First-principles data

crystal; symmetry; functional; remark; bulk modulus divided by modulus of rigidity; P-wave velocity VP [km s⁻¹]; sound velocity vT (shear mode) [km s⁻¹]; average speed of sound [km s⁻¹]; Debye temperature θD [K]; minimum lattice thermal conductivity κ_min [W m⁻¹ K⁻¹]
tetragonal MgHfPd2Bi2; I-42d; r2SCAN; metallic, and in good metals electrons carry most of the heat; 2.59; 3.76; 1.90; 2.13; 224; 0.53
tetragonal NaAlGe; P4/nmm; r2SCAN; -; 1.57; 4.91; 2.88; 3.19; 344; 0.78
trigonal Cr2N; P-31m; r2SCAN; -; 1.34; 7.48; 4.58; 5.05; 692; 2.0
rhombohedral Sc4MgAg2Zn; R-3m; r2SCAN; metallic, and in good metals electrons carry most of the heat; 2.26; 4.93; 2.60; 2.91; 317; 0.76
monoclinic Y2RhCu; P2_1/m; r2SCAN; metallic, and in good metals electrons carry most of the heat; 3.57; 4.11; 1.86; 2.09; 225; 0.57
orthorhombic Mg2MnAl3; Cmcm; r2SCAN; metallic, and in good metals electrons carry most of the heat; 1.24; 7.02; 4.37; 4.82; 556; 1.3
monoclinic AgZn2Te3; Cc; r²SCAN+rVV10; metallic, and in good metals electrons carry most of the heat; 4.67; 3.31; 1.35; 1.53; 148; 0.36
orthorhombic Tb3NS3; Pnma; r2SCAN; -; 1.96; 4.33; 2.39; 2.66; 286; 0.66
orthorhombic ScPd6Cu5; Cmmm; r2SCAN; metallic, and in good metals electrons carry most of the heat; 3.43; 4.76; 2.18; 2.46; 305; 0.88
spinel FeIn2S4; -; r2SCAN; -; 2.55; 5.07; 2.58; 2.89; 309; 0.74
rhombohedral BiAs3; R-3m; r²SCAN+rVV10; metallic, and in good metals electrons carry most of the heat; 2.39; 3.05; 1.58; 1.77; 177; 0.39
CuPt-ordered In2SbAs; R3m; r²SCAN+rVV10; metallic, and in good metals electrons carry most of the heat; 2.11; 3.86; 2.08; 2.32; 219; 0.45
trigonal Ba3YRh2O9; P-3m1; r2SCAN; -; 2.02; 6.11; 3.34; 3.72; 461; 1.2
tetragonal MnPd5Al; P4/mmm; r2SCAN; metallic, and in good metals electrons carry most of the heat; 3.14; 4.74; 2.24; 2.52; 302; 0.83
tetragonal Sc3TiNi4; P4/mmm; r2SCAN; metallic, and in good metals electrons carry most of the heat; 2.49; 5.82; 2.98; 3.34; 403; 1.1
SrRh6SiBi3; P-6m2; r2SCAN; metallic, and in good metals electrons carry most of the heat; 2.44; 4.41; 2.27; 2.54; 286; 0.71